Task: estimate the PBEsol result for Mg<sub>5</sub>Al<sub>3</sub> [Amm2, No. 38].
Answer: average distance between Al and its 12 nearest neighbours 3.028 angstrom